First-principles data

We ran vdW-DF-cx on CuGaF4 (R-3m) and found that its energy of formation is -1.95 eV per atom.
When tetragonal Pb2TiTaO6 (P4/mmm) (under uniaxial strain of -1% in the [100] direction) is calculated with PBEsol (remark: doubtful), the largest spin moment on one atom is 0.322 μB.
We ran PBE+D3(BJ) on cubic IrRu3 (Pm-3m) and found that its lowest optical phonon at the zone centre (negative if imaginary) is 125.8 cm⁻¹.
We ran r2SCAN on cubic ZnCdGa4O8 (F-43m) (remark: doubtful) and found that its hole mass (harmonic mean over directions) is 2.022 m_e.